First-principles data

Calculations on KLi₂VO₄ (I4̄2m) with r²SCAN+SOC yield an energy separation of the spin-split valence bands of 0.00 meV and a CB spin splitting of 0.00 meV.
With r²SCAN+SOC, we obtain for TlPbPSe4 (Pna21) an energy separation of the spin-split valence bands of 54 meV, a CB spin splitting of 1 meV and a linear spin-splitting coefficient of the conduction band of 0.10 eV Å.
Calculations on Cs3Cd2Br3Cl4 (Immm) with r²SCAN+SOC yield an energy separation of the spin-split valence bands of 0.00 meV, a k-linear spin-splitting coefficient of the valence band of 0.00 eV Å, a CB spin splitting of 0.00 meV and a linear spin-splitting coefficient of the conduction band of 0.00 eV Å.
Calculations on CsHgScCl₆ (P312) with r²SCAN+SOC yield an energy separation of the spin-split valence bands of 14 meV, a k-linear spin-splitting coefficient of the valence band of 0.12 eV Å and a CB spin splitting of 0.00 meV.
Calculations on Tl₂ScInBr₆ (R3̄) with r²SCAN+SOC yield an energy separation of the spin-split valence bands of 0.00 meV, a k-linear spin-splitting coefficient of the valence band of 0.00 eV Å, a CB spin splitting of 0.00 meV and a linear spin-splitting coefficient of the conduction band of 0.00 eV Å.
Calculations on C₁₃H₈AgF₃N₂O₃S₂ (P1̄) with r²SCAN+SOC yield an energy separation of the spin-split valence bands of 0.00 meV, a k-linear spin-splitting coefficient of the valence band of 0.00 eV Å, a CB spin splitting of 0.00 meV and a linear spin-splitting coefficient of the conduction band of 0.00 eV Å.
Calculations on C13H14FNO7S (P21) with r²SCAN+SOC yield an energy separation of the spin-split valence bands of 0.00 meV and a CB spin splitting of 0.00 meV.
Calculations on Tl₄Ta₂S₁₁ (P1̄) with r²SCAN+SOC yield an energy separation of the spin-split valence bands of 0.00 meV, a k-linear spin-splitting coefficient of the valence band of 0.00 eV Å, a CB spin splitting of 0.00 meV and a linear spin-splitting coefficient of the conduction band of 0.00 eV Å.